{"compound": "Al3LaSrO7", "space_group": "Cmm2, No. 35", "method": "r2SCAN meta-GGA", "remark": "signs depend on the cell's orientation", "second harmonic generation (SHG) coefficient d31 [pm/V]": 0.17, "second harmonic generation (SHG) coefficient d32 [pm/V]": -0.15, "second harmonic generation (SHG) coefficient d33 [pm/V]": -0.07}
{"compound": "Zn3Ba4F14", "space_group": "P-62m, No. 189", "method": "r2SCAN meta-GGA", "remark": "signs depend on the cell's orientation", "second harmonic generation (SHG) coefficient d11 [pm/V]": -0.26}
{"compound": "GaBiO3", "space_group": "Cm, No. 8", "method": "r2SCAN meta-GGA", "remark": "signs depend on the cell's orientation", "second harmonic generation (SHG) coefficient d11 [pm/V]": -8.49, "second harmonic generation (SHG) coefficient d12 [pm/V]": -8.31, "second harmonic generation (SHG) coefficient d32 [pm/V]": 3.88, "second harmonic generation (SHG) coefficient d33 [pm/V]": 2.04, "second harmonic generation (SHG) coefficient d13 [pm/V]": 1.01, "second harmonic generation (SHG) coefficient d31 [pm/V]": 0.41}
{"compound": "ordered CdSe0.2S0.8", "space_group": "R3m, No. 160", "method": "r2SCAN meta-GGA", "remark": "signs depend on the cell's orientation", "second harmonic generation (SHG) coefficient d33 [pm/V]": 21.4, "second harmonic generation (SHG) coefficient d22 [pm/V]": -14.4, "second harmonic generation (SHG) coefficient d31 [pm/V]": -8.95}
{"compound": "germanium diselenide (GeSe2)", "space_group": "Fdd2, No. 43", "method": "r2SCAN meta-GGA", "remark": "signs depend on the cell's orientation", "second harmonic generation (SHG) coefficient d31 [pm/V]": -42.9, "second harmonic generation (SHG) coefficient d32 [pm/V]": 15.6, "second harmonic generation (SHG) coefficient d33 [pm/V]": -13.5}
{"compound": "Ti2ZrPb3O9", "space_group": "Cm, No. 8", "method": "r2SCAN meta-GGA", "remark": "signs depend on the cell's orientation", "second harmonic generation (SHG) coefficient d33 [pm/V]": -12.6, "second harmonic generation (SHG) coefficient d12 [pm/V]": 11.8, "second harmonic generation (SHG) coefficient d11 [pm/V]": 11.1, "second harmonic generation (SHG) coefficient d31 [pm/V]": 8.85, "second harmonic generation (SHG) coefficient d32 [pm/V]": -8.23, "second harmonic generation (SHG) coefficient d13 [pm/V]": 1.88}
{"compound": "Ga5O8H", "space_group": "P63mc, No. 186", "method": "r2SCAN meta-GGA", "remark": "signs depend on the cell's orientation", "second harmonic generation (SHG) coefficient d33 [pm/V]": -0.61, "second harmonic generation (SHG) coefficient d31 [pm/V]": 0.16}
{"compound": "ordered Mg0.5Zn0.5O", "space_group": "Pmc21, No. 26", "method": "r2SCAN meta-GGA", "remark": "signs depend on the cell's orientation", "second harmonic generation (SHG) coefficient d33 [pm/V]": 5.85, "second harmonic generation (SHG) coefficient d31 [pm/V]": -1.73, "second harmonic generation (SHG) coefficient d32 [pm/V]": -1.65}
{"compound": "AgHoTe2", "space_group": "P-421m, No. 113", "method": "r2SCAN meta-GGA", "remark": "signs depend on the cell's orientation", "second harmonic generation (SHG) coefficient d14 [pm/V]": -3.12}
{"compound": "Y2P4O13", "space_group": "C2221, No. 20", "method": "r2SCAN meta-GGA", "remark": "signs depend on the cell's orientation", "second harmonic generation (SHG) coefficient d14 [pm/V]": -0.04}
{"compound": "HfGaInF6", "space_group": "C2, No. 5", "method": "r2SCAN meta-GGA", "remark": "signs depend on the cell's orientation", "second harmonic generation (SHG) coefficient d14 [pm/V]": -0.60, "second harmonic generation (SHG) coefficient d16 [pm/V]": 0.56, "second harmonic generation (SHG) coefficient d22 [pm/V]": -0.42, "second harmonic generation (SHG) coefficient d23 [pm/V]": -0.25}